Calculated properties

PBEsol+SOC gives a two-dimensional structure of InGaS2 (in-plane strain: +1.5%, biaxial) a theoretical VBM–CBM gap of 1.7 eV.

WC predicts that cubic perovskite SrNbO3 (+2.4% (001) biaxial strain, out-of-plane dimension fixed) (remark: doubtful: the k-mesh, or the interpolation on it, may be too coarse) has a density of states at the Fermi energy of 0.268 states/eV per atom.

EAM (force field) gives Fe2CoPd in P4/mmm an isotropic shear modulus μ (Hill approximation) of 49.87 GPa, an E_Hill of 135.3 GPa, an elastic stiffness c11 of 186.4 GPa, an elastic stiffness c12 of 142.7 GPa, an elastic stiffness c13 of 142.2 GPa and an elastic stiffness c33 of 190.6 GPa.

Tersoff (force field) predicts that SiGe in P3m1 (ε_[11-20] = +2.4%, uniaxial) has a cell volume per atom of 22 Å3/atom.